[PBE0-D3(BJ)] gaseous Sb(CF3)Cl2: dipole moment of the molecule, μ = 2.51 D, highest occupied molecular orbital eigenvalue, ε_HOMO = -8.30 eV, theoretical HOMO–LUMO gap = 6.08 eV, ZPE = 42.1 kJ/mol, standard molar entropy at 298 K = 399 J/(mol K), harmonic wavenumber of the most intense infrared absorption = 1130 cm^-1
[scalar-relativistic r²SCAN] isolated neutral Te–Xe atom pair, positive sign corresponds to δ+ on Xe, lowest electronic state obtained: dipole moment μ at an interatomic distance of 3.75 Å = 0.53 D
[ωB97X-D3(BJ)] gaseous RhH(SiHCl2)(acac), acac: acetylacetonate: electric dipole magnitude = 2.33 D
[ωB97M-V without VV10//ωB97X-D3(BJ)] gaseous TaH2Cl, name: chlorodihydridotantalum: permanent dipole moment (PDM) = 0.25 D